First-principles data

Q: What does r2SCAN+U give for Ni2FeRuO6 (R3, no. 146)?
A: The magnetization M is 0.40 μB per atom.

Task: estimate the r2SCAN result for MnCN2 (R-3m, no. 166).
Answer: magnetization M 0.00 μB per atom

Task: estimate the r2SCAN result for Hf2VN4 (Fd-3m).
Answer: magnetization M 0.00 μB per atom

Q: What does r2SCAN give for InRhF6 (R-3, no. 148)?
A: The magnetization M is 0.00 μB per atom.